First-principles data

[HSE] tetragonal LaPaO4 (space group P4/mmm): calculated bandgap energy = 3.89 eV
[HSE] Hg3CrO6 (space group P3121): calculated bandgap energy = 2.32 eV